Calculations on oxygen in an interstitial position paired with carbon-site chlorine in 4H-SiC in P6₃mc, No. 186 (4H polytype, charge +1, on the C site with 4 Si at 1.89 Å) with r2SCAN (remark: such values missed their lab check; the frozen core may make Si's shifts 10 to 20% too large) yield a Si 2p core-electron binding energy shift ΔCEBE referenced to defect-free bulk (initial-state model, mean of 2 atoms at a distance of 1.9 Å from the defect centre) of 0.74 eV, an initial-state Si 2p core-level shift ΔEB with respect to the perfect crystal for the atom at 2.6 Å from the defect centre of 1.17 eV, an initial-state Si 2p core-level shift ΔEB with respect to the perfect crystal for the atom at 2.7 Å from the defect centre of 1.32 eV, an initial-state Si 2p core-level shift ΔEB with respect to the perfect crystal for the atom at 2.9 Å from the defect centre of 0.66 eV and an initial-state Si 2p core-level shift ΔEB with respect to the perfect crystal for the atom at 3.3 Å from the defect centre of 0.33 eV.
Calculations on adsorbed cyclo-C(CHC)CHCHCHCH on the (111) surface of rhodium with RPBE//rev-vdW-DF2 (remark: the same calculation in rev-vdW-DF2 missed its lab check) yield a formation energy w.r.t. CH₄(g) + H₂(g) of 8.70 eV.
With r2SCAN-D4//ωB97X-D3(BJ), we obtain for the gas-phase dissociation GaF3(NCMe) → GaF3 + MeCN (NCMe: acetonitrile) (remark: not checked against measurements) a dissociation energy at 0 K of 1.21 eV.
With ωB97X-D3(BJ), we obtain for gaseous Zr(OH)3 (name: trihydroxozirconium) a Zr partial atomic charge (Hirshfeld) of 0.68 e, a q_Hirshfeld per OH ligand of -0.23 e, a Hirshfeld Nα − Nβ for the Zr atom of 0.96 and a ρ_spin per OH ligand (Hirshfeld) of 0.01.
Calculations on La-doped polar orthorhombic ZrO₂ (Pca2₁) with La on 6.25% of cation sites and charge-compensating vacancies on 1.56% of O sites ((111) film at +2% biaxial strain, one quasi-random Zr30La2O63 cell, single domain, axis 1 the long one and 3 along the polarization as counted from fluorite) with r2SCAN+rVV10 (remark: not checked against measurements) yield an elastic constant C44 of 73 GPa, an elastic constant C55 of 55 GPa and an elastic constant C66 of 86 GPa.
With r2SCAN, we obtain for substitutional fluorine on the oxygen site in an orthorhombic Hf₀.₅Zr₀.₅O₂ capacitor with TiN(111) top and bottom electrodes (8.6 Å from the electrode's outer plane at interface 2, in the orthorhombic Hf0.5Zr0.5O2, at a site bonded to 2 Hf + 1 Zr, 6.3×10¹³ per cm²) (remark: one site in one model) a Bader electrons gained by the electrode from the defect of 0.03, a Q_Bader(F) of -0.82 e and a minimum bond length at the F atom (F–Hf bond) of 2.15 Å.
Calculations on an In atom (neighbours O at 2.05, 2.12, 2.17 and 2.20 Å; nearest metal Zn at 2.93 Å; 2.05 Å from the defect) at an O vacancy (charge +1; the missing O was bonded to 1 In and 2 Zn; nearest metals Zn at 1.9 Å, Zn at 1.9 Å, In at 2.1 Å, Zn at 3.3 Å and Zn at 3.4 Å) in non-crystalline In-Zn oxide of metal composition In:Zn = 1:2 with r2SCAN (remark: not checked against measurements; a learned potential made the glass; this method's Ga and In couplings were 30 to 70% too small in two measured radicals; the isotropic part lacks core polarization; this form is never the stable one in HSE06) yield a ¹¹⁵In isotropic hyperfine coupling constant of 643 MHz, a ¹¹⁵In HFCC (smallest-magnitude principal component) of 608 MHz, a ¹¹⁵In hyperfine coupling tensor principal component (intermediate in magnitude) of 616 MHz and a largest-magnitude eigenvalue of the In-115 hyperfine matrix of 705 MHz.
Calculations on aqueous Si–Si hydrolysis of the silicon model cluster SiH₂(OH)–SiH₂OH (3 further explicit waters, in pure water, associative path) with ωB97M-V/SMD//B3LYP-D4 (remark: this method missed its lab check) yield a ΔGRC relative to isolated reactants (T = 25 °C) of 9.4 kJ mol⁻¹, a Gibbs free energy of the first intermediate (adduct) relative to the separated reactants at 25 °C of 92.2 kJ mol⁻¹, a free energy of the second transition state (Si–Si bond breaking) with respect to the isolated reactants at 25 °C of 107.7 kJ mol⁻¹, a relative Gibbs energy ΔG of INT2 (bond cleaved, incoming group bound to the central atom, 25 °C, separated reactants as zero) of 69.8 kJ mol⁻¹, a relative free energy of TS3 (3 H transfers, 25 °C, isolated reactants = 0) of 73.8 kJ mol⁻¹ and a relative free energy of the product complex (PC) at 25 °C, with the sum of the isolated reactants set to zero of -105.2 kJ mol⁻¹.
With r2SCAN+rVV10, we obtain for the reaction [C4H9O3P]H* + MoO2Cl2 → [C4H9O3P]MoOCl2(OH)* at a full inhibitor layer of butylphosphonic acid (bound by BuPO3H2 → PC4H10O3* + ½ H2; 5.4 per nm²), less one molecule per cell, on clean W(110) (1.48 nm² cell) (remark: not checked against measurements; its electronic state is in doubt; the reference layer relaxed to a lower form; the top may be a constrained point on the way into the layer) an apparent barrier (transition state vs. separated reactants) of -1.10 eV.
With r2SCAN+rVV10//rev-vdW-DF2, we obtain for the reaction SiCl3N(C(CH3)(NCH3))(CH3)* → Me-amd* + SiCl3* on Co/Si-terminated CoSi(100) (Me-amd: N,N'-dimethylacetamidinate) (remark: not checked against measurements; a lower, chelated state may have been missed; the slab's lower magnetic state isn't used) a surface reaction energy ΔE, each adsorbate in its own cell of -1.63 eV.
With HSE06 on r2SCAN geometries, we obtain for C on Si's site at the extrinsic stacking fault on (111) in Si in Fd3̄m, No. 227 (charge 0) (remark: not checked against measurements) an E_seg at the site nearest the fault plane, negative for binding of 0.018 eV and an E_seg at the most stable site near the fault, negative for binding of 0.001 eV.
With PBEsol, we obtain for YAuGe in P63mc (r2SCAN structure) a (ρ₀λ)_a, constant mean free path of 79.8 ×10⁻¹⁶ Ω m², a c-axis ρ₀λ figure of merit in the constant-mean-free-path approximation of 179 ×10⁻¹⁶ Ω m² and a ρ×λ figure of merit (constant mean free path, from the isotropic average of the conductivity tensor) of 97.9 ×10⁻¹⁶ Ω m².
Calculations on the reaction Ta(NH3)F* → TaF* + NH3* on N-terminated ε-TaN(10-11) with optB88-vdW//rev-vdW-DF2 (remark: this method puts whole depositions too far uphill) yield a surface reaction energy ΔE, each adsorbate in its own cell of -0.39 eV.
With HSE06, we obtain for selenium-site fluorine in As₂Se₃ in C2/m, No. 12 (on the 4i site with 3 As neighbours at a mean 2.64 Å, with the pure elements as reservoirs) (remark: not checked against measurements) a defect formation energy at mid-gap of -2.20 eV, a lowest-formation-energy charge state at midgap of 1 e, a charge-state +1 formation energy (EF at the VB maximum) of -2.71 eV and a charge-state -1 formation energy (EF at the VB maximum) of -1.57 eV.
Calculations on outward diffusion of H at the Al-terminated Al3Ti(110) surface (1.4 H atoms/nm², from its most stable site 2.15 to 4.3 Å deep to that up to 2.15 Å deep, no tunneling) with BEEF-vdW + harmonic transition-state theory on rescaled rev-vdW-DF2 geometries and vibrations (remark: not checked against measurements) yield a log₁₀(k/s⁻¹) at 200 °C of 10.7, a log₁₀(k/s⁻¹) at 300 °C of 11.1 and a log₁₀(k/s⁻¹) at 400 °C of 11.4.
With PBE0-D3(BJ)//ωB97X-D3(BJ), we obtain for the gas-phase dissociative electron attachment e⁻ + GaH2(SiMe3) → GaH(SiMe3)⁻ + H (remark: not checked against measurements) a thermochemical reaction threshold ΔE(0 K) of 1.99 eV.
With HSE06 on r2SCAN+rVV10 geometries, we obtain for wurtzite Ga₀.₈₇₀B₀.₁₃₀N, 180° domain wall, (101̄0) wall plane (the zigzag inversion boundary IDB*, one random arrangement of 216 sites) (remark: not checked against measurements) an EDW of 296 mJ/m² and an average Peierls-type barrier for one-step motion of a flat domain wall of 617 mJ/m².
With rev-vdW-DF2, we obtain for atomic Cl adsorbed on bare CoSi2(111), ending in a Si-Co-Si trilayer (coverage 0.91 per nm²) (remark: not checked against measurements) an adsorption energy, defined as E(adsorbate/surface) − E(surface) − E(free adsorbate) of -3.30 eV and an Ead referenced to 0.5 Cl₂ of -1.88 eV.
With HSE06 on r2SCAN geometries, we obtain for an O atom (bonded to 2 In and 1 Zn; 2.66 Å from the defect) at an O vacancy holding one H (charge -1; as H on metal; the missing O was bonded to 3 In; nearest metals In at 2.0 Å, In at 2.2 Å, In at 2.3 Å, Ga at 3.2 Å and Zn at 3.6 Å) in amorphous InGaZnO4 of low density (4.75 g/cm³) (remark: such values missed their lab check; a learned potential made the glass; it may ionize in a larger cell; metals trap two of the electrons, and in HSE06 such forms are almost never as stable as charge +1) a nuclear quadrupole coupling constant C_Q of ¹⁷O of 4.63 MHz.
Calculations on gallium-site magnesium paired with oxygen-site carbon in monoclinic Ga₂O₃ (charge +2, at a 6-fold site of Ga and a 3-fold site of O, C1 symmetry, local vibrational mode: the highest of 2, mainly a stretch of O-C) with HSE06 at r2SCAN's lattice (remark: its lab check passed, but had no case like this) yield a harm. freq. of 1144 cm^-1.
With harmonic transition-state theory on r2SCAN+rVV10//rev-vdW-DF2, we obtain for the surface reaction HCl* + O* → OH* + Cl* on the Si-terminated Mo₃Si(110) surface (remark: the same calculation in rev-vdW-DF2 missed its lab check on barriers; no saddle was found on the path) a base-10 logarithm of the per-site forward rate constant in s⁻¹ at 200 °C and unit coverages of 13.0, a base-10 logarithm of the per-site forward rate constant in s⁻¹ at 300 °C and unit coverages of 13.1, a base-10 logarithm of the per-site forward rate constant in s⁻¹ at 400 °C and unit coverages of 13.1 and a log10 kb (s⁻¹ per site, unit coverages) at 300 °C of 5.3.
Calculations on the gas-phase dissociation ZnHPh⁺ → ZnPh + H⁺ with ωB97M-V//ωB97X-D3(BJ) (remark: not checked against measurements) yield an E_diss at 0 K of 8.11 eV.
Calculations on the elementary step Al(CH₃)Cl₂* → Al(CH₃)Cl* + Cl* at the Al/Co-terminated (110) surface of CoAl with harmonic transition-state theory on r2SCAN+rVV10//rev-vdW-DF2 (remark: the same calculation in rev-vdW-DF2 missed its lab check on barriers; the saddle is mainly another motion than the bond's breaking; the slab's lower magnetic state isn't used) yield a log10 of the forward rate constant in s⁻¹ at 200 °C of 12.6, a log10 of the forward rate constant in s⁻¹ at 300 °C of 12.5, a log10 of the forward rate constant in s⁻¹ at 400 °C of 12.5, a log10 kb (s⁻¹ per site, unit coverages) at 300 °C of 6.7 and a reactive sticking coefficient at 300 °C (log10) of 0.0.
With r2SCAN+rVV10, we obtain for the reaction Si-C + H2O → Si-OH + H-C of one molecule with one Si-C bond in Si₃₂C₁₆O₄₈H₃₂ supercell representing OSG (SiCOH) with one CH₂ bridge per three oxygen bridges (at one 1.84 Å bond picked for a low transition state, with the attacked Si bonded to 2 O and 2 C, and the leaving C to 2 H and 2 Si at angles of 105°, 113° and 122° to the bond) (remark: not checked against measurements; the glass is a bond-switching model) a reactant complex energy with respect to the isolated molecule and the empty glass of -0.44 eV.
With harmonic transition-state theory on optB88-vdW//rev-vdW-DF2, we obtain for the reaction Al(CH3)2* + CuI* → Al(CH3)2I* + Cu* on Cu(111) (remark: the same calculation in rev-vdW-DF2 missed its lab check on barriers; the saddle is only one stage's, and another may be higher; DFT didn't follow the whole path) a base-10 logarithm of the per-site forward rate constant in s⁻¹ at 200 °C and unit coverages of 11.1, a base-10 logarithm of the per-site forward rate constant in s⁻¹ at 300 °C and unit coverages of 11.1, a base-10 logarithm of the per-site forward rate constant in s⁻¹ at 400 °C and unit coverages of 11.1 and a log10 kb (s⁻¹ per site, unit coverages) at 300 °C of 11.4.
With RPBE at r2SCAN's lattice, we obtain for hydrogen in an interstitial position paired with substitutional nitrogen in diamond (C) (charge 0, C3v symmetry, local vibrational mode: the highest of 2, mainly a stretch of C-H) a harm. freq. of 3325 cm^-1.
Calculations on the gas-phase dissociative ionization e⁻ + MoO(NMe2)2 → MoO(NMe2) + NMe2⁺ + 2 e⁻ with ωB97M-V//ωB97X-D3(BJ) (remark: not checked against measurements; a ground state's spin is unsure; the ion is taken intact, though it has a lower isomer) yield a thermochemical reaction threshold ΔE(0 K) of 12.11 eV.
Calculations on gaseous Mo(allyl)2 (name: bis(allyl)molybdenum) with ωB97M-V without VV10//ωB97X-D3(BJ) (remark: not checked against measurements; a ground state's spin is unsure) yield a mean static electronic polarizability ⟨α⟩ of 18.0 Å³.
With ωB97M-V//r2SCAN+rVV10, we obtain for the reaction [C5H9O2]* + Ru(EtCp)2 → EtCp* + [C5H9O2]Ru(EtCp) (Ru(EtCp)2 = bis(ethylcyclopentadienyl)ruthenium) at a full inhibitor layer of pivalic acid (bound by tBuCOOH + NH2* → C5H9O2* + NH3; 3.4 per nm²), less one molecule per cell, on a-Si₃N₄ with 4.3 NH₂/nm² and 4.3 NH/nm² (1.16 nm² cell) (remark: not checked against measurements; from a constrained structure, not a true saddle; its edge-sharing tetrahedra may be unusually reactive; one patch of a glass that a learned potential made; the slab has a lower form) an apparent barrier (transition state vs. separated reactants) of 5.45 eV and a surface reaction barrier starting from the adsorbed state of 6.47 eV.
With r2SCAN-D4/SMD//B3LYP-D4 with 12 explicit outer waters, we obtain for the aqueous equilibrium [AsO2(OH)2]⁻ + C3H4O4 ⇌ [As(C3H2O4)(OH)4]⁻ (ligand, in any protonation state: malonate) (remark: not checked against measurements, and ωB97M-V/SMD's mean absolute error on binding constants is 1.8 log units) a log K at 25 °C of -6.2.
With LDA, we obtain for layered hexagonal (held flat) AlN with La on 16.7% of the cation sites (clamped to the wurtzite phase's (0001) plane at 0% biaxial strain, one quasi-random Al40La8N48 cell) (remark: not checked against measurements) a film energy relative to the wurtzite-type film of 424.4 meV per formula unit.
Calculations on the band of the antisymmetric Si-O stretch of O bonded to C and Si (mixed with the skeletal bend at Si bonded to C and three O; one mode per cell) at the reacting site after the step O-H* + SiPh(OMe)3 → O-SiPh(OMe)2* + MeOH on α-cristobalite SiO2(101) with 4.9 single silanols per nm² (1.6 nm² cell) with rev-vdW-DF2 (remark: not checked against measurements; the product may have lower forms) yield an IR intensity per cell with the field normal to the surface of 1.7 km/mol.